Q: What does HSE06 give for interstitial O near the a-Al₂O₃/a-InGa₃Zn₂O₈ interface (4.4 Å into the amorphous InGa3Zn2O8 from interface 1, bonded to 1 In + 2 O at charge +2, bonded to 1 Ga + 1 In + 1 Zn at charge -2) (remark: one site in one model; its depth differs with its charge; this method missed its lab check; includes rebonding)?
A: The E − EV of amorphous InGa₃Zn₂O₈ for the vertical +1 → 0 transition is 3.12 eV, the E_relax after vertical transition (+1 → 0) is 1.90 eV and the configuration-coordinate difference ΔQ between the +1 and 0 charge states is 13.7 amu^½ Å.